DFT results

According to DFT (r2SCAN), HfO4Zn2 [Fd-3m, #227] (remark: without LO-TO splitting) has a top optical phonon of 769 cm⁻¹.
According to rVV10, O3SnTi [P21/m, #11] ((010) in-plane biaxial strain of -2.4%) has a volume of 14.4 Å³ per atom.
At the hybrid DFT (HSE06) level, Cl6PbTl2 [P-3m1, #164] shows a calculated band gap of 2.66 eV.
According to PBE0, inverse spinel cadmium stannate [Imma, #74] has a calculated smallest direct gap of 2.592 eV.